First-principles data

Within PBEsol, Al5InP2As4 [Pmm2] (biaxially strained by -1.2% in the (010) plane) is found to have a direction-averaged hole mass m_h (harmonic mean) of 0.256 mₑ, an elastic strain energy of 3.126 meV atom⁻¹ and an average in-plane stress (tensile positive) of -1.789 GPa. Within PBEsol, InScN2 [C2/m] (biaxially strained by -0.5% in the (001) plane) (remark: doubtful) is found to have a direction-averaged hole mass m_h (harmonic mean) of 0.551 mₑ. Within PBEsol, InAl2N3 [Cc] is found to have a direction-averaged hole mass m_h (harmonic mean) of 0.708 mₑ. 2H delafossite GaCuO2 was studied in PBE (remark: doubtful), where its direction-averaged hole mass m_h (harmonic mean) equals 3.572 mₑ. Within PBE, TiZr3O6S2 [Pm] (remark: doubtful) is found to have a direction-averaged hole mass m_h (harmonic mean) of 0.869 mₑ. Within PBE, InGaO3 [R-3] (-2.4% biaxial strain in the (0001) plane) is found to have a direction-averaged hole mass m_h (harmonic mean) of 1.382 mₑ. MgGeO3 [Cm] (uniaxial strain ε = -0.5% along [100]) was studied in r²SCAN (remark: doubtful), where its direction-averaged hole mass m_h (harmonic mean) equals 4.208 mₑ. Al3InN4 [P-6m2] was studied in r²SCAN, where its direction-averaged hole mass m_h (harmonic mean) equals 0.578 mₑ. Within LDA, GeSi2N4 [Pm] ((100)-plane biaxial strain: -3.6%, cell clamped out of plane) (remark: doubtful) is found to have a direction-averaged hole mass m_h (harmonic mean) of 3.972 mₑ and an elastic strain energy of 51.54 meV atom⁻¹. Mg4GeSiO8 [P3m1] (+2.25% biaxial strain in the (10-10) plane) was studied in PBEsol, where its direction-averaged hole mass m_h (harmonic mean) equals 3.863 mₑ and its average in-plane stress (tensile positive) equals 5.450 GPa. cubic CdF2 was studied in PBE+D3, where its direction-averaged hole mass m_h (harmonic mean) equals 2.721 mₑ. Within TPSS, La2O2Se [P-3m1] (uniaxial strain ε = -2% along [0001]) is found to have a direction-averaged hole mass m_h (harmonic mean) of 1.047 mₑ. NaLuTi2O6 [Amm2] was studied in AM05, where its direction-averaged hole mass m_h (harmonic mean) equals 1.530 mₑ. Within PBE, GaNaK2P2 [Ibam] (uniaxial strain ε = +3% along [010]) (remark: doubtful) is found to have a direction-averaged hole mass m_h (harmonic mean) of 0.518 mₑ. Within PBEsol, WMoZn6N8 [Pm] (biaxially strained by +0.5% in the (010) plane) is found to have a direction-averaged hole mass m_h (harmonic mean) of 1.412 mₑ, an elastic strain energy of 0.432 meV atom⁻¹ and an average in-plane stress (tensile positive) of 1.266 GPa. SnMg2GeO6 [R3] was studied in r2SCAN+rVV10, where its direction-averaged hole mass m_h (harmonic mean) equals 1.897 mₑ. Mo3WSe8 [P-6m2] was studied in PBE, where its direction-averaged hole mass m_h (harmonic mean) equals 0.997 mₑ. Within PBE, baddeleyite-type HfO2 is found to have a direction-averaged hole mass m_h (harmonic mean) of 2.401 mₑ. BaTi2O5 [C2] (-3.6% biaxial strain in the (100) plane) was studied in PBEsol, where its direction-averaged hole mass m_h (harmonic mean) equals 2.036 mₑ, its elastic strain energy equals 27.59 meV atom⁻¹ and its average in-plane stress (tensile positive) equals -10.51 GPa. Within PBE+D3, NaMgF3 [Pnma] (+4.5% uniaxial strain along [100]) (remark: doubtful) is found to have a direction-averaged hole mass m_h (harmonic mean) of 7.211 mₑ. Within PBEsol, BaAl2ZrO6 [I-42m] is found to have a direction-averaged hole mass m_h (harmonic mean) of 0.969 mₑ. PbGe2SiO8 [Cmmm] was studied in PBEsol, where its direction-averaged hole mass m_h (harmonic mean) equals 1.482 mₑ, its isotropic shear modulus μ (Hill approximation) equals 107.7 GPa, its Hill-averaged Young's modulus equals 275.8 GPa, its Poisson's ratio (Hill) equals 0.280 and its longitudinal wave speed c_L in a polycrystal equals 7.104 km s⁻¹. Zn4MgO5 [C2/m] (uniaxial strain ε = +1.5% along [001]) was studied in r2SCAN+D4 (remark: doubtful), where its direction-averaged hole mass m_h (harmonic mean) equals 0.895 mₑ. Within PBEsol, NbScMg2O6 [P4/mmm] is found to have a direction-averaged hole mass m_h (harmonic mean) of 1.711 mₑ.